First-principles data

[HSE06] trigonal Ca2Pd [No. 157]: density of states within about 0.4 eV of the Fermi energy = 0.428 states/eV per atom
[HSE06] Y2IrNi [Fm-3m]: density of states within about 0.2 eV of the Fermi energy = 0.422 states/eV per atom, ⟨v_F⟩ = 7.565 10⁵ m/s
[N12] trigonal Mg3Pd4Al2 [No. 164], Cd substitutional on Pd (Cd(Pd)) (8-fold site), 1 of 16 replaced: density of states within about 0.4 eV of the Fermi energy = 0.348 states/eV per atom
[HISS] Pb6Se5Te [C2/m], (010) surface, 13.1 Å film (remark: doubtful: it includes the strain energy of another functional's geometry): E_surf = 0.30 J/m^2
[PET-OMat-S (machine-learned potential)] orthorhombic WCo5Pt6 [No. 65]: isotropic shear modulus μ (Hill approximation) = 106.1 GPa, modulus of elasticity (Hill average) = 269.0 GPa, Poisson's ratio (Hill) = 0.268, aggregate compressional wave velocity V_P = 4.494 km s⁻¹, transverse acoustic velocity v_T in polycrystalline form = 2.529 km s⁻¹, Debye temperature from elastic constants = 349.6 K
[r2SCAN] tetragonal Sr2CaAu2 [No. 127]: length of lattice vector a = 8.208 Å, c lattice constant = 4.542 Å
[PBEsol] MnCr2TaO8, (010) film, ≈10-Å-thick layer with the outermost O substituted by S, indices in the ordered crystal's lattice basis: average nearest-neighbor distance ⟨d_NN⟩ = 1.919 Å, thickness between the outermost atoms = 10.78 Å
[PBEsol] CaYIr, (110) film, about 7 Å thick, with Sr for the outermost Ca: calculated E_gap = 0.00 eV
[HSE06] Sc2GeSe [R-3m], (10-10) surface, 6.6 Å film (remark: doubtful: it includes the strain energy of another functional's geometry): E_surf = 1.58 J/m^2
[r2SCAN] tetragonal MgLa2Ga2 [No. 127], Li substitutional on Ga (Li(Ga)), 1 of 12 replaced: substitution energy E_sub = 1.29 eV
[PBEsol] orthorhombic ZrNb2VN4(1 0 0) surface [No. 44], thickness t = 5.9 Å: calculated E_gap = 0.00 eV
[r2SCAN] monoclinic Y4SnPTe2 [No. 10], neutral missing P atom (v(P)), 32-atom supercell: average displacement of first-nearest-neighbor atoms away from the defect site = 0.153 Å, maximum displacement of a host atom from its unrelaxed position = 0.162 Å
[MS1] tetragonal K2YScTe8 [No. 89]: ΔH_f = -0.98 eV/atom
[r2SCAN] rhombohedral Rh3Cu(11-20) surface [No. 166], thickness t = 5.3 Å: E_surf = 2.55 J/m^2
[rev-vdW-DF2] MgCo6AsP3 [P-6m2], Fe substituting for Co (4-fold site), 1 in 18 (remark: doubtful: it includes the strain energy of another functional's geometry): substitution energy E_sub = 0.16 eV
[PBEsol] tetragonal CoPdNi2(1 1 0) surface [No. 123], thickness t = 7.3 Å: density of states within about 0.2 eV of the Fermi energy = 1.321 states/eV per atom, near-E_F spin polarization = -68.47 %, maximum atom-resolved spin moment = 1.944 μB
[MS1] tetragonal BaPt2Al2(1 0 0) surface [No. 129], thickness t = 8.9 Å: work function φ = 3.28 eV
[HISS] monoclinic MoAl2Cu3 [No. 5] (remark: doubtful: a missing or small moment may come from starting with too little spin, or none): density of states within about 0.4 eV of the Fermi energy = 0.363 states/eV per atom
[PBEsol] trigonal RhAuSn2 [No. 164] (remark: without LO-TO splitting): top zone-centre optical mode = 211 cm-1
[r²SCAN+D4] AlPSiS, neutral S-on-P antisite (S(P)) in a sheet, pure-element reservoirs, 48-atom supercell: E_f = 0.32 eV
[optB88-vdW] tetragonal Nb5Au2 [No. 139]: density of states within about 0.4 eV of the Fermi energy = 0.921 states/eV per atom
[r2SCAN] tetragonal MgHg2Zn2Te5 [No. 119]: calculated E_g^dir = 0.733 eV
[LAK] trigonal Ti3Re8Al [No. 156]: density of states within about 0.4 eV of the Fermi energy = 0.711 states/eV per atom
[PBEsol] rhombohedral SrBi2SnO6 [No. 146], Pb substitutional on Sn (Pb(Sn)), 1 of 4 replaced: calculated widest DOS gap near the Fermi level E_F = 1.921 eV, calculated electronic gap between occupied and empty levels = 1.921 eV
[HSE06] orthorhombic Zr2PtPd [No. 31]: density of states within about 0.4 eV of the Fermi energy = 0.531 states/eV per atom
[PBEsol] Ca5Se4Te [I4/m], (001) surface, 9.0 Å film: EA = 2.76 eV
[r²SCAN+SOC] tetragonal TiNb2Ga4 [No. 139]: density of states within about 0.2 eV of the Fermi energy = 0.276 states/eV per atom
[PBEsol] hexagonal YIrBi(10-10) surface [No. 189], thickness t = 13.1 Å: E_surf = 1.12 J/m^2
[PBEsol] CoCuAl [I4mm]: density of states within about 0.4 eV of the Fermi energy = 0.720 states/eV per atom
[PET-OMat-S (machine-learned potential)] triclinic BaAs2Te2Se6 [No. 2] (remark: without LO-TO splitting): top zone-centre optical mode = 257 cm-1
[r2SCAN] MgGe2O5 [Pbam]: cell volume per atom = 10.1 A^3/atom
[HSE06] tetragonal Ag3CuIn4Te8 [No. 81]: calculated widest DOS gap near the Fermi level E_F = 0.979 eV, calculated electronic gap between occupied and empty levels = 0.979 eV